Task: estimate the r²SCAN+rVV10 result for a neutral Sb vacancy in zinc-blende InSb (F-43m) (Sb-rich).
Answer: formation energy 2.91 eV

Q: What does r2SCAN give for a neutral O vacancy in Bi2O2Se (I4/mmm) (O-rich)?
A: The formation energy is 3.58 eV.

Q: What does r2SCAN give for a neutral missing O atom (v_O) in MoBa₂O₅ (Pna2₁) (4a site (0.01, 0.0, 0.72), O-rich conditions)?
A: The formation energy is 4.23 eV.

Q: What does r2SCAN give for a neutral Cr vacancy in Cr3Ge (Pm-3n) (Cr-rich)?
A: The formation energy is 0.70 eV.

Task: estimate the r2SCAN result for a neutral missing Sb atom (v_Sb) in Os₄NdSb₁₂ (Im3̄) (Sb-rich limit).
Answer: formation energy 2.68 eV

Q: What does r²SCAN+rVV10 give for a neutral missing P atom (v_P) in La₅Si₂P₂ (Cmce) (P-rich limit)?
A: The formation energy is 4.25 eV.

Q: What does r2SCAN give for a neutral missing Ba atom (v_Ba) in IrBa₂O₄ (I4/mmm) (Ba-rich limit)?
A: The formation energy is 5.98 eV.

Task: estimate the r2SCAN result for a neutral missing Mo atom (v_Mo) in β-MoB₂ (Mo-rich limit).
Answer: formation energy 2.98 eV

Task: estimate the r2SCAN result for a neutral Cu vacancy in Y5Cu2Te (I4/mcm) (Cu-rich).
Answer: formation energy 1.53 eV

Task: estimate the r2SCAN result for a neutral missing Ag atom (v_Ag) in Al₇Ag₂Y₃ (R3̄m) (Ag-rich limit).
Answer: formation energy 0.97 eV

Task: estimate the r2SCAN result for a neutral missing O atom (v_O) in ordered W₀.₅Mo₀.₅O₃ (Amm2) (in the oxygen-rich limit, 4e position at fractional coordinates 0.5, 0.24, 0.34).
Answer: formation energy 2.70 eV

Task: estimate the r2SCAN result for a neutral missing Pd atom (v_Pd) in SnPd₂ (Pnma) (4c site (0.17, 0.25, 0.56), under Pd-rich conditions).
Answer: formation energy 0.89 eV

Task: estimate the r2SCAN result for a neutral missing Al atom (v_Al) in Al₅Mg₁₂Ba₂ (R3̄m) (under aluminum-rich conditions, 9d position at fractional coordinates 0.5, 0, 0.5).
Answer: formation energy 0.79 eV

Task: estimate the r2SCAN result for a neutral missing O atom (v_O) in Y₂GeO₅ (C2/c) (8f position, fractional coordinates 0.08, 0.5, 0.13, oxygen-rich environment).
Answer: formation energy 4.14 eV

Q: What does r2SCAN give for a neutral missing Ga atom (v_Ga) in Ga₂CaO₄ (Pna2₁) (4a site (0.09, 0.69, 0.67), Ga-rich conditions)?
A: The formation energy is 8.22 eV.

Q: What does r2SCAN give for a neutral In vacancy in Pt3In2 (P63/mmc) (site 2b at 0 0 0.25, In-rich)?
A: The formation energy is 2.90 eV.

Q: What does r2SCAN give for a neutral N vacancy in Ga3AlN4 (P-43m) (N-rich)?
A: The formation energy is 4.65 eV.

Task: estimate the r2SCAN result for a neutral missing Ga atom (v_Ga) in GaNiZr (P6̄2m) (Ga-rich limit).
Answer: formation energy 3.05 eV

Task: estimate the r2SCAN result for a neutral missing Ir atom (v_Ir) in L12 Ir₃Zr (Pm3̄m) (Ir-rich limit).
Answer: formation energy 2.89 eV

Q: What does r2SCAN give for a neutral missing Al atom (v_Al) in SnAlLa (I4₁md) (Al-rich limit)?
A: The formation energy is -0.09 eV.

Q: What does r2SCAN give for a neutral missing Se atom (v_Se) in Mn₂La₂O₃Se₂ (I4/mmm) (Se-rich limit)?
A: The formation energy is 4.13 eV.

Q: What does r2SCAN give for a neutral missing Lu atom (v_Lu) in Lu₂Si₂O₇ (P4₃2₁2) (Lu-rich limit)?
A: The formation energy is 15.06 eV.

Q: What does r2SCAN give for a neutral In vacancy in L12 Pt3In (Pm-3m) (In-rich)?
A: The formation energy is 2.98 eV.

Task: estimate the r2SCAN result for a neutral missing Mn atom (v_Mn) in Mn₅Ge₃ (P6₃/mcm) (4d (1/3, 2/3, z) with z = 0, Mn-rich chemical potentials).
Answer: formation energy 0.75 eV